First-principles data

formula	space group	case	theory	remark	result
orthorhombic GeIr₃Sn₂Th₃ (011) surface	Amm2	-	PET-MAD, on structures that it relaxed and DFT didn't	on the ThIrSn side of (011), nearest to Ir and Th	barrier to splitting gaseous N2 by a learned potential, which relaxed the structures 0.42 eV; barrier to splitting adsorbed N2 by a learned potential, which relaxed the structures 0.74 eV; transition-state energy for splitting N2 by a learned potential, which relaxed the structures 0.42 eV; energy of N2's fragments side by side by a learned potential, which relaxed the structures -1.53 eV
CsCl-type RuTi (110) surface	-	-	PET-MAD, on structures that it relaxed and DFT didn't	on (110), with the saddle 0.18 eV below the gas	barrier to splitting gaseous N2 by a learned potential, which relaxed the structures 0.00 eV
SmNi2Si2	I4/mmm	(103) surface	PET-MAD (on structures that it relaxed, not DFT)	-	barrier to splitting gaseous N2 by a learned potential, which relaxed the structures 0.84 eV; barrier to splitting adsorbed N2 by a learned potential, which relaxed the structures 1.43 eV
NdCuSi	I41md	(112) surface	PET-MAD, on structures that it relaxed and DFT didn't	on the Cu side of (112), nearest to Si	barrier to splitting gaseous N2 by a learned potential, which relaxed the structures 0.49 eV; barrier to splitting adsorbed N2 by a learned potential, which relaxed the structures 1.20 eV; transition-state energy for splitting N2 by a learned potential, which relaxed the structures 0.49 eV; energy of N2's fragments side by side by a learned potential, which relaxed the structures -1.76 eV